At the PET-OMat-S (machine-learned potential) level, FeSn4 in I4/mmm shows a formation energy per atom of 0.0 eV per atom.

According to r²SCAN, In3GaP2Sb2 in Cm (at 3 GPa) has a unit-cell edge length a of 14.16 Å, a unit-cell parameter b of 4.240 Å, a length of lattice vector c of 7.390 Å, a density of 5.474 g/cc, a mean NN distance of 2.522 Å and a min. In–1NN distance of 2.495 Å.

According to PBEsol, ZrMnCoGe in F-43m (-3% biaxial strain in the (001) plane) has a lowest q = 0 optical phonon frequency ν_opt (minus sign if imaginary) of 185.2 cm^-1.

According to EAM (force field), ordered Mo0.5W0.5Pt5 in C2/m has a VRH shear modulus G of 47.00 GPa, a Young's modulus E in the Hill approximation of 132.2 GPa, a highest zone-center phonon frequency of the computed cell of 173.5 cm^-1, a formation energy referenced to the Cmmm phases of WPt5 and MoPt5 of -0.524 meV per atom, a ν (Hill average) of 0.407 and a longitudinal sound velocity v_l (polycrystalline) of 3.863 km/s.